Computed values

Crystal  Symmetry  Method  Result
La2YSb3  No. 71  r2SCAN+rVV10  ε2^inter(0.5 eV) 2.2; ε2^inter(0.75 eV) 9.6; ε2^inter(1 eV) 12; ε2^inter(1.25 eV) 13; ε2^inter(1.5 eV) 12; ε2^inter(2 eV) 10
V2PTe2  No. 166  r2SCAN with spin–orbit coupling  magneto-crystalline anisotropy energy density K_MCA 0.48 MJ/m³; MCA energy 0.16 meV per magnetic atom